| Compound | Symmetry | Case | Theory | Remark | Result |
|---|---|---|---|---|---|
| Ba2BiNbO6 | #148 | - | r2SCAN+rVV10 | with spin-orbit coupling | ΔE vs. competing phases 32 meV atom⁻¹ |
| Ga2Se4Sr | #66 | (011) surface plane | r2SCAN+rVV10 | - | surface energy σ 0.4 J/m^2 |
| spinel MgTe4Y2 | - | - | Boltzmann equation in r2SCAN | - | off-diagonal fraction κ_OD/κ_L at 300 K (BTE, r2SCAN) 3.18 %; ratio of maximum to minimum directional lattice thermal conductivity at 300 K from the Boltzmann transport equation with the r2SCAN functional 1.00; smallest principal value of the lattice thermal conductivity tensor at 300 K from the Boltzmann transport equation with r²SCAN 3.85 W/m·K; r2SCAN BTE mode-averaged phonon linewidth normalized by frequency at 300 K 1.13 %; r2SCAN direction-averaged lattice thermal conductivity κ_L at 300 K 3.85 W/m·K |
| Hf2CoCuGe2 | P3m1 | - | DFT-r2SCAN | - | magnetic moment per atom 0.0 μ_B/atom |
| Rb2Se4Te | #12 | - | DFT-HSE06 | - | calculated E_g^dir 1.79 eV |
| MgV2O5 | Cmcm | - | r2SCAN+U, quasi-harmonic to first order | - | r2SCAN+U mean linear CTE at 300 K 4.6 ×10⁻⁶ K⁻¹; mean α_L (r²SCAN+U, 300–1000 K) 6.2 ×10⁻⁶ K⁻¹; mean Grüneisen coefficient at 300 K using Hubbard-corrected r2SCAN 0.62; isochoric thermal pressure coefficient γ_V at 300 K from r2SCAN with a Hubbard U correction 1.47 MPa/K |
| MoO6Sn2 | #65 | (023) surface plane | DFT-r2SCAN | - | ionization energy 4.8 eV |
| S2Sc2Te | #71 | - | derived from AMSET without the carriers' screening of phonons (r2SCAN's bands fitted to HSE06's, with spin-orbit coupling), and from the phonons' Boltzmann equation (r2SCAN+rVV10) | - | figure of merit zT at 600 K and optimal electron doping, with κ_l scaled from its 300 K value 0.173 |